| Formula | Space group | System | Theory | Remark | Result |
|---|---|---|---|---|---|
| α-trisilicon tetranitride | P31c | S at the N position (S(N)), 6c site, 3 Si neighbors, mean distance 1.73 Å, chemical potentials giving the lowest formation energy: Δμ(S) = -1.14 eV, Δμ(N) = -2.23 eV (elemental references) | r2SCAN with HSE06 band edges | not converged with the cell's size; an unsure finite-size correction; not checked against measurements | formation energy E_f of the defect with charge -3 for a Fermi level at the top of the valence band 19.03 eV; formation energy E_f of the defect with charge -4 for a Fermi level at the top of the valence band 25.35 eV; formation energy E_f of the defect with charge -5 for a Fermi level at the top of the valence band 32.04 eV |
| wurtzite Al₀.₆₇Sc₀.₃₃N containing 4.17 at.% yttrium relative to total cations | - | fully relaxed, single Al₃₀Sc₁₆Y₂N₄₈ SQS, single domain | r2SCAN+rVV10 | not checked against measurements | elastic stiffness coefficient c11 (Voigt notation) 298 GPa; elastic stiffness coefficient c12 (Voigt notation) 151 GPa; elastic stiffness coefficient c13 (Voigt notation) 133 GPa; elastic stiffness coefficient c33 (Voigt notation) 196 GPa; elastic stiffness coefficient c44 (Voigt notation) 101 GPa |
| a-InGaZnO₄ | - | Zn atom (bonded to 4 O at 1.90 to 2.14 Å), quenched structure 2, no defects | r²SCAN | such values missed their lab check; a learned potential made the glass | zinc-67 quadrupolar coupling C_Q -24.3 MHz; quadrupolar asymmetry 0.53 |
| [GeCl₃(OH)₃]²⁻(aq) | - | octahedrally coordinated, singlet spin state | ωB97M-V/SMD//B3LYP-D4 with no outer waters | - | highest occupied molecular orbital (HOMO) energy -9.414 eV; lowest unoccupied molecular orbital (LUMO) energy (state may be diffuse) 0.436 eV; continuum solvation free energy ΔG_solv -776.9 kJ mol⁻¹; dipole moment μ about the centre of mass 1.33 D |
| gas-phase dissociative ionization e⁻ + SeHMe → SeMe + H⁺ + 2 e⁻ | - | - | CCSD(T)//ωB97X-D3(BJ) | not checked against measurements | thermochemical threshold E_th(0 K) 16.78 eV |
| gas-phase dissociative electron attachment e⁻ + TiCp(OMe)2 → Ti(OMe)2 + Cp⁻ | - | - | PBE0-D3(BJ)//ωB97X-D3(BJ) | not checked against measurements | thermochemical threshold E_th(0 K) 2.24 eV |
| NH₃ binding to [Co(NH₃)₂(H₂O)₄]³⁺ in water (giving [Co(NH₃)₃(H₂O)₃]³⁺ + H₂O) | - | - | ωB97M-V/SMD//B3LYP-D4 with 12 explicit outer waters | this method missed its lab check; the method's mean absolute error on like measurements is 1.8 log units; a species may have a lower form | log10 of the stability constant at 25 °C 7.0; Δ_rG⦵(25 °C) -40.1 kJ mol⁻¹ |
| breakdown of CH₃C already adsorbed on iridium (111) into CH₃* and adsorbed C | - | - | r2SCAN+rVV10//rev-vdW-DF2 | not checked against measurements | reaction energy for separately adsorbed reactants and products 0.88 eV |
| amorphous Ga-Zn mixed oxide with a molar Ga-to-Zn ratio of 2:1 | - | O atom (bonded to 1 Ga and 2 Zn; to 2 Ga and 2 Zn without the defect; 3.23 Å from the defect) at an O vacancy (charge +2; the missing O was bonded to 2 Ga and 1 Zn; nearest metals Zn at 2.6 Å, Ga at 2.9 Å, Ga at 3.0 Å, Ga at 3.1 Å and Ga at 3.2 Å) | HSE06 on r2SCAN geometries | such values missed their lab check; a learned potential made the glass; the sign means little, as η is near 1 | ¹⁷O quadrupolar coupling constant C_Q -3.74 MHz |
| elemental silicon | Fd3̄m | silicon recoil atom, PKA bonded to 4 Si, 144-atom supercell, T = 0 K, recoil about 3° off [1̄1̄1̄] and 69° from the direction to a bonded neighbor, impact parameter 2.0 Å with the Si atom 4.0 Å ahead, single trajectory at a PKA energy of 10.9 eV | r2SCAN molecular dynamics | - | PKA displacement at t = 37.09 fs 2.55 Å; PKA displacement at t = 57.81 fs 3.31 Å; PKA displacement at t = 85.08 fs 3.96 Å |
| RuO₄ on the bare (001) surface of TiSi₂ in the C54 structure | - | adsorbed without dissociation, 0.64/nm² | optB88-vdW | not checked against measurements; partly dissociated, with a bond stretched by over 18%; the thin slab distorts; the surface is metastable, as it has a lower form; at best metastable, as a reacted form is lower in r2SCAN+rVV10; a bond of the surface opens | E_ad (negative values indicate attraction to the surface) -9.94 eV |
| polar o-Hf₀.₅Zr₀.₅O₂ with 6.25% of the cations replaced by Sn | - | (001) thin film under -2% biaxial strain, one quasirandom Hf₁₅Zr₁₅Sn₂O₆₄ supercell | DFT-LDA | not checked against measurements | a lattice parameter 5.097 Å; lattice constant b 4.896 Å; unit-cell parameter c 5.088 Å |
| bare Ru(0001) | - | tricarbonyl(trimethylenemethane)ruthenium adsorbed on a full inhibitor layer of C6H6 (bound by C6H6 → C6H6*; 2.5 per nm²), 1.57 nm² cell | rev-vdW-DF2//r2SCAN+rVV10 | not checked against measurements | ΔE_ads for the molecularly adsorbed state (negative = stable) -0.43 eV |
| amorphous SiO₂ with 4.1 OH/nm² | - | reaction O-H* + Ru(EtCp)(dmpd) → O-Ru(EtCp)* + Hdmpd (Ru(EtCp)(dmpd) = (2,4-dimethylpentadienyl)(ethylcyclopentadienyl)ruthenium) at a full inhibitor layer of butylphosphonic acid (bound by BuPO3H2 + OH* → PC4H10O3* + H2O; 3.4 per nm²), less one molecule per cell,, supercell area of 1.45 nm² | HSE06-D3(BJ)//r2SCAN+rVV10 | not checked against measurements; an unconfirmed saddle; one patch of a glass that a learned potential made; the slab has a lower form | ΔE_TS (vs. separated reactants) 1.00 eV; activation energy E_a referenced to the adsorbed state 1.99 eV; ΔE_TS, inhibited minus uninhibited surface, each at its best site 1.56 eV |
| the reaction SiF3I* → SiF3* + I* on Si-terminated IrSi(011) (axes b < a < c) | - | - | harmonic transition-state theory on RPBE//rev-vdW-DF2 | the reactant is unbound in this method, so this means little | log₁₀ of the forward rate constant k_f (s⁻¹) at 200 °C 4.3; log₁₀ of the forward rate constant k_f (s⁻¹) at 300 °C 5.7; log₁₀ of the forward rate constant k_f (s⁻¹) at 400 °C 6.6 |
| gaseous ZrMe | - | name: methylzirconium | B2GP-PLYP-D3(BJ)//ωB97X-D3(BJ) | not checked against measurements; a ground state's spin is unsure; spin-contaminated | vertical ionisation energy (VIE) 6.10 eV; adiabatic ionization energy (AIE) 6.08 eV; vertical first electron affinity 0.54 eV; electron affinity E(optimized neutral) − E(optimized anion) 0.60 eV |